Simulation summary

Within r2SCAN+rVV10 with HSE06 band edges, hexagonal AlN (10-10) grown on monoclinic InGa3N4 (010) [wurtzite (11-20)], coincidence cell 2 is found to have an E_v(AlN) - E_v(InGa3N4) of -0.862 eV and an E_c(AlN) - E_c(InGa3N4) of 2.59 eV.
Within r2SCAN+rVV10 with HSE06 band edges, tetragonal SnF4 (001) grown on hexagonal InGaO3 (11-20) is found to have an E_v(SnF4) - E_v(InGaO3) of -4.21 eV and an E_c(SnF4) - E_c(InGaO3) of -1.96 eV.
Within r2SCAN+rVV10 with HSE06 band edges, cubic BP (110) grown on cubic PbSe (100) is found to have an E_v(BP) - E_v(PbSe) of -0.233 eV and an E_c(BP) - E_c(PbSe) of 1.41 eV.
Within r2SCAN+rVV10 with HSE06 band edges, P4/nmm LaOF(100) on Ia-3 Lu2O3(110) is found to have an E_v(LaOF) - E_v(Lu2O3) of -0.0279 eV and an E_c(LaOF) - E_c(Lu2O3) of 0.650 eV.
hexagonal MoS2 (0001) grown on cubic InP (111)B was studied in r2SCAN+rVV10 with HSE06 band edges, where its E_v(MoS2) - E_v(InP) equals -0.870 eV and its E_c(MoS2) - E_c(InP) equals -0.806 eV.
Within r2SCAN+rVV10 with HSE06 band edges, R-3m KLuS2(10-14) on I-42d CuInSe2(110) is found to have an E_v(KLuS2) - E_v(CuInSe2) of -1.06 eV and an E_c(KLuS2) - E_c(CuInSe2) of 1.48 eV.
Within r2SCAN+rVV10 with HSE06 band edges, Fm-3m NaI(100) on Fm-3m BaS(100), fit 2 is found to have an E_v(NaI) - E_v(BaS) of -0.972 eV and an E_c(NaI) - E_c(BaS) of 0.431 eV.
Within r2SCAN+rVV10 with HSE06 band edges, trigonal SrMg2N2 (0001) grown on rhombohedral RbHoSe2 (11-20), coincidence cell 2 (remark: 4f levels left out) is found to have an E_v(SrMg2N2) - E_v(RbHoSe2) of 0.224 eV and an E_c(SrMg2N2) - E_c(RbHoSe2) of 0.605 eV.
cubic KMgF3 (100) grown on tetragonal LaCuOS (102), coincidence cell 2 was studied in r2SCAN+rVV10 with HSE06 band edges, where its E_v(KMgF3) - E_v(LaCuOS) equals -4.79 eV and its E_c(KMgF3) - E_c(LaCuOS) equals 2.15 eV.
Within r2SCAN+rVV10 with HSE06 band edges, cubic SrCl2 (111) grown on rhombohedral CdCl2 (0001) is found to have an E_v(SrCl2) - E_v(CdCl2) of 0.906 eV and an E_c(SrCl2) - E_c(CdCl2) of 2.69 eV.
Within r2SCAN+rVV10 with HSE06 band edges, cubic KCl (100) grown on half-Heusler TmNiSb (100) (remark: 4f levels left out) is found to have an E_v(KCl) - E_v(TmNiSb) of -5.79 eV and an E_c(KCl) - E_c(TmNiSb) of 0.419 eV.
cubic GaSb (110) grown on orthorhombic BaPdS2 (110), coincidence cell 2 was studied in r2SCAN+rVV10 with HSE06 band edges, where its E_v(GaSb) - E_v(BaPdS2) equals 0.881 eV and its E_c(GaSb) - E_c(BaPdS2) equals 0.294 eV.
cubic SrF2 (110) grown on tetragonal GeO2 (110) was studied in r2SCAN+rVV10 with HSE06 band edges, where its E_v(SrF2) - E_v(GeO2) equals -0.902 eV and its E_c(SrF2) - E_c(GeO2) equals 4.42 eV.
Within r2SCAN+rVV10 with HSE06 band edges, monoclinic HfZrO4 (10-2) [ferroelectric hafnia (210)] grown on monoclinic ScAl3N4 (010) [wurtzite (11-20)] is found to have an E_v(HfZrO4) - E_v(ScAl3N4) of -1.42 eV and an E_c(HfZrO4) - E_c(ScAl3N4) of -0.738 eV.
hexagonal KSnAs (10-10) grown on cubic GaSb (110) was studied in r2SCAN+rVV10 with HSE06 band edges, where its E_v(KSnAs) - E_v(GaSb) equals -0.153 eV and its E_c(KSnAs) - E_c(GaSb) equals 0.0933 eV.
Within r2SCAN+rVV10 with HSE06 band edges, sulvanite-type Cu3TaTe4 (100) grown on orthorhombic PbZrO3 (001) is found to have an E_v(Cu3TaTe4) - E_v(PbZrO3) of 0.851 eV and an E_c(Cu3TaTe4) - E_c(PbZrO3) of -1.05 eV.
orthorhombic Ca3SiO (110) grown on cubic BeS (111)A, coincidence cell 3 was studied in r2SCAN+rVV10 with HSE06 band edges, where its E_v(Ca3SiO) - E_v(BeS) equals 3.07 eV and its E_c(Ca3SiO) - E_c(BeS) equals -0.450 eV.
Within r2SCAN+rVV10 with HSE06 band edges, tetragonal SnO2 (100) grown on orthorhombic Sr2Nb2O7 (010) is found to have an E_v(SnO2) - E_v(Sr2Nb2O7) of -0.376 eV and an E_c(SnO2) - E_c(Sr2Nb2O7) of -1.58 eV.
cubic Ge (110) grown on cubic IrP3 (110), coincidence cell 2 was studied in r2SCAN+rVV10 with HSE06 band edges, where its E_v(Ge) - E_v(IrP3) equals -0.550 eV and its E_c(Ge) - E_c(IrP3) equals -0.574 eV.
Within r2SCAN+rVV10 with HSE06 band edges, cubic SrF2 (110) grown on tetragonal Ba2CaWO6 (001), coincidence cell 3 is found to have an E_v(SrF2) - E_v(Ba2CaWO6) of -2.90 eV and an E_c(SrF2) - E_c(Ba2CaWO6) of 1.93 eV.
Within r2SCAN+rVV10 with HSE06 band edges, trigonal La2O3 (0001) grown on cubic Si (111) is found to have an E_v(La2O3) - E_v(Si) of -3.38 eV and an E_c(La2O3) - E_c(Si) of 0.783 eV. In the lab, the interface of Si with La2O3 shows a valence band offset of 3 eV (Si's edge is the higher, film, XPS) and a conduction band offset of 2.3 eV (in size, film, XPS).
cubic SrCl2 (110) grown on hexagonal In2Se3 (10-10) was studied in r2SCAN+rVV10 with HSE06 band edges, where its E_v(SrCl2) - E_v(In2Se3) equals -1.85 eV and its E_c(SrCl2) - E_c(In2Se3) equals 2.93 eV.
cubic MgAl2O4 (100) grown on cubic InP (100), coincidence cell 2 was studied in r2SCAN+rVV10 with HSE06 band edges, where its E_v(MgAl2O4) - E_v(InP) equals -3.11 eV and its E_c(MgAl2O4) - E_c(InP) equals 2.78 eV.
Within r2SCAN+rVV10 with HSE06 band edges, Fm-3m KBr(100) on P63/mmc MoTe2(0001) is found to have an E_v(KBr) - E_v(MoTe2) of -1.63 eV and an E_c(KBr) - E_c(MoTe2) of 2.67 eV.
cubic NaF (100) grown on tetragonal CaO2 (001) was studied in r2SCAN+rVV10 with HSE06 band edges, where its E_v(NaF) - E_v(CaO2) equals -3.23 eV and its E_c(NaF) - E_c(CaO2) equals 0.498 eV.
hexagonal PbI2 (0001) [4H polytype] grown on trigonal HfS2 (0001) was studied in r2SCAN+rVV10 with HSE06 band edges, where its E_v(PbI2) - E_v(HfS2) equals 0.256 eV and its E_c(PbI2) - E_c(HfS2) equals 0.608 eV.
Within r2SCAN+rVV10 with HSE06 band edges, tetragonal MgF2 (100) grown on orthorhombic MgTe2O5 (010), coincidence cell 2 is found to have an E_v(MgF2) - E_v(MgTe2O5) of -4.34 eV and an E_c(MgF2) - E_c(MgTe2O5) of 2.02 eV.
Within r2SCAN+rVV10 with HSE06 band edges, rhombohedral TlSbTe2 (10-14) grown on cubic InAs (110) is found to have an E_v(TlSbTe2) - E_v(InAs) of 0.495 eV and an E_c(TlSbTe2) - E_c(InAs) of 0.315 eV.
Within r2SCAN+rVV10 with HSE06 band edges, cubic GaAs (111)A grown on trigonal La2O3 (0001), coincidence cell 2 is found to have an E_v(GaAs) - E_v(La2O3) of 3.26 eV and an E_c(GaAs) - E_c(La2O3) of -0.707 eV.
Within r2SCAN+rVV10 with HSE06 band edges, hexagonal GaN (10-10) grown on trigonal CaMg2N2 (0001) is found to have an E_v(GaN) - E_v(CaMg2N2) of -1.04 eV and an E_c(GaN) - E_c(CaMg2N2) of -1.15 eV.
orthorhombic BeSiN2 (010) grown on trigonal BaMg2Sb2 (10-11) was studied in r2SCAN+rVV10 with HSE06 band edges, where its E_v(BeSiN2) - E_v(BaMg2Sb2) equals -2.41 eV and its E_c(BeSiN2) - E_c(BaMg2Sb2) equals 2.92 eV.
Within r2SCAN+rVV10 with HSE06 band edges, tetragonal Zr3GeO8 (101) grown on trigonal GaPO4 (10-10) is found to have an E_v(Zr3GeO8) - E_v(GaPO4) of 1.13 eV and an E_c(Zr3GeO8) - E_c(GaPO4) of 0.135 eV.